Computed values

[optB86b-vdW on r2SCAN geometries] hexagonal niobium boride NbB2 in P6/mmm, no. 191, Sn diffusion via vacancies, replacing niobium, with a niobium-site vacancy as its partner (remark: not checked against measurements): solute–vacancy binding enthalpy at 0 K (positive when the pair is bound) = 0.40 eV
[optB86b-vdW on r2SCAN geometries] Nb4N3 in I4/mmm, Ir migration by the vacancy mechanism, on Nb's site, paired with a vacancy of Nb (remark: not checked against measurements; the host rearranges differently round the pair and the lone vacancy): solute–vacancy binding enthalpy at 0 K (positive when the pair is bound) = 0.68 eV
[DFT (r2SCAN)] ZrSi2 in Cmcm, Ni migration by the vacancy mechanism, on Zr's site, paired with a vacancy of Zr, axes c < a < b (remark: not checked against measurements): solute–vacancy binding enthalpy at 0 K (positive when the pair is bound) = 0.59 eV
[PBEsol on r2SCAN geometries] cubic intermetallic ScAl in Pm-3m, no. 221, Mn diffusion via vacancies, replacing aluminum, with an aluminum-site vacancy as its partner (remark: not checked against measurements): solute–vacancy binding enthalpy at 0 K (positive when the pair is bound) = -0.02 eV
[RPBE on r2SCAN geometries] tetragonal molybdenum silicide MoSi2 in I4/mmm, no. 139, Sb diffusion via vacancies, replacing silicon, with a silicon-site vacancy as its partner (remark: not checked against measurements; may not be converged with the cell's size): solute–vacancy binding enthalpy at 0 K (positive when the pair is bound) = 0.90 eV
[PBEsol on r2SCAN geometries] orthorhombic molybdenum carbide Mo2C in Pbcn, no. 60, Pt diffusion via vacancies, replacing molybdenum, paired with a molybdenum vacancy, with a < c < b (remark: not checked against measurements): solute–vacancy binding enthalpy at 0 K (positive when the pair is bound) = 0.49 eV
[PBEsol on r2SCAN geometries] HfB2 in P6/mmm, Ni migration by the vacancy mechanism, on Hf's site, paired with a vacancy of Hf (remark: not checked against measurements; may not be converged with the cell's size): solute–vacancy binding enthalpy at 0 K (positive when the pair is bound) = -0.28 eV
[optB86b-vdW on r2SCAN geometries] orthorhombic iridium silicide IrSi in Pnma, no. 62, Sb diffusion via vacancies, Si-substitutional, in a pair with V_Si, axes chosen so that c > a > b (remark: not checked against measurements): solute–vacancy binding enthalpy at 0 K (positive when the pair is bound) = 0.44 eV
[DFT (r2SCAN)] RuSi in Pm-3m, Mo migration by the vacancy mechanism, on Ru's site, paired with a vacancy of Ru (remark: not checked against measurements; may not be converged with the cell's size): solute–vacancy binding enthalpy at 0 K (positive when the pair is bound) = -0.16 eV
[RPBE on r2SCAN geometries] Mo3Al in Pm-3n, Ta migration by the vacancy mechanism, on Mo's site, paired with a vacancy of Mo (remark: not checked against measurements): solute–vacancy binding enthalpy at 0 K (positive when the pair is bound) = 0.17 eV
[PBEsol on r2SCAN geometries] RhSi in Pnma, Co migration by the vacancy mechanism, on Rh's site, paired with a vacancy of Rh, axes b < a < c (remark: not checked against measurements): solute–vacancy binding enthalpy at 0 K (positive when the pair is bound) = 0.11 eV
[optB86b-vdW on r2SCAN geometries] hexagonal niobium nitride NbN in P-6m2, no. 187, Ti diffusion via vacancies, replacing niobium, with a niobium-site vacancy as its partner (remark: not checked against measurements): solute–vacancy binding enthalpy at 0 K (positive when the pair is bound) = 0.12 eV
[PBEsol on r2SCAN geometries] Al3Sc in Pm-3m, Os migration by the vacancy mechanism, on Al's site, paired with a vacancy of Al (remark: not checked against measurements): solute–vacancy binding enthalpy at 0 K (positive when the pair is bound) = 0.03 eV
[optB86b-vdW on r2SCAN geometries] cubic titanium carbide TiC in Fm-3m, no. 225, K diffusion via vacancies, replacing titanium, with a titanium-site vacancy as its partner (remark: not checked against measurements): solute–vacancy binding enthalpy at 0 K (positive when the pair is bound) = 4.29 eV
[DFT (r2SCAN)] tetragonal tungsten silicide WSi2 in I4/mmm, no. 139, Ir diffusion via vacancies, replacing tungsten, with a tungsten-site vacancy as its partner (remark: not checked against measurements; may not be converged with the cell's size): solute–vacancy binding enthalpy at 0 K (positive when the pair is bound) = 0.26 eV
[RPBE on r2SCAN geometries] cubic intermetallic IrAl in Pm-3m, no. 221, Mn diffusion via vacancies, replacing aluminum, with an aluminum-site vacancy as its partner (remark: not checked against measurements): solute–vacancy binding enthalpy at 0 K (positive when the pair is bound) = -0.14 eV
[RPBE on r2SCAN geometries] trigonal vanadium nitride V2N in P-31m, no. 162, Pt diffusion via vacancies, replacing vanadium, with a vanadium-site vacancy as its partner (remark: not checked against measurements): solute–vacancy binding enthalpy at 0 K (positive when the pair is bound) = 0.48 eV
[RPBE on r2SCAN geometries] cubic intermetallic AuAl2 in Fm-3m, no. 225, Si diffusion via vacancies, replacing aluminum, with an aluminum-site vacancy as its partner (remark: not checked against measurements): solute–vacancy binding enthalpy at 0 K (positive when the pair is bound) = 0.23 eV
[DFT (r2SCAN)] cubic intermetallic OsAl in Pm-3m, no. 221, K diffusion via vacancies, replacing aluminum, with an aluminum-site vacancy as its partner (remark: not checked against measurements; in the lowest pair an atom of Os has filled the Al vacancy and left its own site empty): solute–vacancy binding enthalpy at 0 K (positive when the pair is bound) = 2.20 eV
[optB86b-vdW on r2SCAN geometries] hexagonal tantalum nitride TaN in P-62m, no. 189, Cd diffusion via vacancies, replacing tantalum, with a tantalum-site vacancy as its partner (remark: not checked against measurements; may not be converged with the cell's size): solute–vacancy binding enthalpy at 0 K (positive when the pair is bound) = 0.17 eV
[RPBE on r2SCAN geometries] orthorhombic titanium silicide TiSi in Pnma, no. 62, Ru diffusion via vacancies, Ti-site substitution plus Ti vacancy, b < c < a cell convention (remark: not checked against measurements): solute–vacancy binding enthalpy at 0 K (positive when the pair is bound) = 0.44 eV
[optB86b-vdW on r2SCAN geometries] tetragonal intermetallic NbAl3 in I4/mmm, no. 139, Ru diffusion via vacancies, from substitutional Ru on the Al sublattice plus an Al vacancy, the most stable pair having Ru on an Nb site (remark: not checked against measurements; the host rearranges differently round the pair and the lone vacancy): solute–vacancy binding enthalpy at 0 K (positive when the pair is bound) = -0.09 eV
[RPBE on r2SCAN geometries] trigonal intermetallic Ni2Al3 in P-3m1, no. 164, Ag diffusion via vacancies, replacing aluminum, with an aluminum-site vacancy as its partner (remark: not checked against measurements; the host rearranges differently round the pair and the lone vacancy; in the lowest pair an atom of Ni has filled the Al vacancy and left its own site empty): solute–vacancy binding enthalpy at 0 K (positive when the pair is bound) = 0.19 eV
[optB86b-vdW on r2SCAN geometries] MoP in P-6m2, Ni migration by the vacancy mechanism, on Mo's site, paired with a vacancy of Mo (remark: not checked against measurements): solute–vacancy binding enthalpy at 0 K (positive when the pair is bound) = 0.11 eV
[optB86b-vdW on r2SCAN geometries] hexagonal tantalum aluminum carbide Ta2AlC in P63/mmc, no. 194, Ni diffusion via vacancies, replacing aluminum, with an aluminum-site vacancy as its partner (remark: not checked against measurements): solute–vacancy binding enthalpy at 0 K (positive when the pair is bound) = -0.14 eV
[DFT (r2SCAN)] cubic nickel silicide Ni3Si in Pm-3m, no. 221, K diffusion via vacancies, replacing nickel, with a nickel-site vacancy as its partner (remark: not checked against measurements; the host rearranges differently round the pair and the lone vacancy; in the lowest pair an atom of Si has filled the Ni vacancy and left its own site empty): solute–vacancy binding enthalpy at 0 K (positive when the pair is bound) = 2.01 eV
[optB86b-vdW on r2SCAN geometries] tetragonal titanium nitride Ti2N in P42/mnm, no. 136, Sc diffusion via vacancies, replacing titanium, with a titanium-site vacancy as its partner (remark: not checked against measurements): solute–vacancy binding enthalpy at 0 K (positive when the pair is bound) = 0.07 eV
[PBEsol on r2SCAN geometries] tetragonal intermetallic Ru2Al3 in I4/mmm, no. 139, Nb diffusion via vacancies, replacing aluminum, with an aluminum-site vacancy as its partner (remark: not checked against measurements; a lower, disordered structure isn't counted): solute–vacancy binding enthalpy at 0 K (positive when the pair is bound) = 0.07 eV
[RPBE on r2SCAN geometries] cubic tantalum carbide TaC in Fm-3m, no. 225, Os diffusion via vacancies, replacing carbon, with a carbon-site vacancy as its partner (remark: not checked against measurements): solute–vacancy binding enthalpy at 0 K (positive when the pair is bound) = 0.14 eV
[PBEsol on r2SCAN geometries] tetragonal Ti2CN in I41/amd, no. 141, vanadium diffusion via vacancies, ordered compound, not a random alloy, X_Ti–V_Ti pair (X = migrating atom) (remark: not checked against measurements): solute–vacancy binding enthalpy at 0 K (positive when the pair is bound) = 0.18 eV
[RPBE on r2SCAN geometries] PtAl2 in Fm-3m, Zr migration by the vacancy mechanism, on Al's site, paired with a vacancy of Al (remark: not checked against measurements): solute–vacancy binding enthalpy at 0 K (positive when the pair is bound) = 0.17 eV
[DFT (r2SCAN)] cubic intermetallic RuTi in Pm-3m, no. 221, La diffusion via vacancies, from substitutional La on the Ru sublattice plus an Ru vacancy, the most stable pair having La on an Ti site (remark: not checked against measurements; a structure wasn't relaxed in its final electronic state; may not be converged with the cell's size; the host rearranges differently round the pair and the lone vacancy): solute–vacancy binding enthalpy at 0 K (positive when the pair is bound) = 1.47 eV